Simulation summary

Ge-doped Zn$_{2}$SnO$_{4}$ (P$_{4122}$), 12.5% Ge_Zn, 3.1×10²¹ cm⁻³, neutral dopants in a periodic cell, adjacent to 4 O, pure-host r2SCAN lattice, point group 2 at the site by DFT-r2SCAN (remark: not checked against measurements; another form is close in energy, and other methods may prefer it) -> mean radius R$_{1}$ of the first coordination shell of Ge 2.091 Å, shortest bond length around Ge 1.987 Å, maximum Ge–ligand bond length 2.196 Å, Ge displacement from the substitutional site 0.03 Å, average bond length of the replaced host atom before doping 1.994 Å, average relative lattice constant change expected on relaxing the supercell 0.860 %
4H-SiC in P63mc, B on C's site next to Mg on Si's site, on the quasi-cubic site of C and the quasi-cubic site of Si, net spin 1 μB at charge +2 and 2 μB at charge +1 by DFT-r2SCAN (remark: it has rearranged away from the named sites; one charge is never the lowest (negative U); the same atoms are lower as another defect; such values missed their lab check) -> free-to-bound emission linewidth at 0 K (electron capture in charge state +2) 0.37 eV, photoluminescence linewidth at 0 K for recombination of a valence-band hole with the defect in charge state +1 0.33 eV